Ni8Ge (I4/mmm), (110) surface, ending in 3 Ni over 3 Ni and, on the other side, ending in Ni2Ge over 3 Ni by r²SCAN => mean specific surface energy 2.18 J/m^2, directionally averaged mean tensile surface stress f 2.7 N/m
CaPd<sub>3</sub>P (calcium palladium phosphide) (No. 41), (100) slab, terminated by Pd over 2 Ca and, on the other side, terminated by P over 2 Pd by r²SCAN => mean specific surface energy 1.36 J/m^2, directionally averaged mean tensile surface stress f 0.5 N/m
Gd-Sn compound Gd<sub>3</sub>Sn<sub>7</sub> (No. 65), (110) slab, terminated by Sn over Sn and Gd and, on the other side, terminated by Sn over Gd, Sn, Sn, Gd, Sn and Sn by r²SCAN => mean specific surface energy 0.83 J/m^2, directionally averaged mean tensile surface stress f 1.0 N/m
TmCr4Al8 (I4/mmm), (110) surface, ending in 2 Cr over 2 Al and, on the other side, ending in 2 Al over 2 Al and TmCr2 by r²SCAN => mean specific surface energy 1.77 J/m^2, directionally averaged mean tensile surface stress f 1.3 N/m